transition-state theory on r2SCAN+rVV10 run on As2Se3 with an amorphous structure, one He atom, at one cell's bottleneck, centred 2.32 Å from the nearest atom of the undisturbed glass, closest contact He to As 2.68 Å (remark: not checked against measurements; a learned potential made the glass; uncertain by an order of magnitude or more; a real film may be far more permeable) finished: log10 of the permeability in mol/(m s Pa) (that cell's, dilute gas, 25 °C) = -20.9, log10 of the permeability in mol/(m s Pa) (that cell's, dilute gas, 200 °C) = -18.0, log10 of the permeability in mol/(m s Pa) (that cell's, dilute gas, 400 °C) = -16.6
transition-state theory on rev-vdW-DF2 on r2SCAN+rVV10 geometries run on Y2Si2O7 with an amorphous structure, one H2 molecule (remark: not checked against measurements; a learned potential made the glass; uncertain by an order of magnitude or more; a real film may be far more permeable; in some cells a lower path may be missing) finished: log10 of the permeability in mol/(m s Pa) (dilute gas, 25 °C, median over 5 cells) = -40.1, log10 of the permeability in mol/(m s Pa) (dilute gas, 200 °C, median over 5 cells) = -30.3, log10 of the permeability in mol/(m s Pa) (dilute gas, 400 °C, median over 5 cells) = -25.3, log10 of the permeability in mol/(m s Pa) (dilute gas, 900 °C, median over 5 cells) = -20.2